* Ca2 Ge1 Ni2, slab cut parallel to the (100) plane, about 9 Å thick, orientation given in the ordered crystal's axes, with strontium in place of the outermost calcium: vdW-DF-cx (remark: doubtful) DOS near E_F (about ±0.2 eV) 0.610 states/eV per atom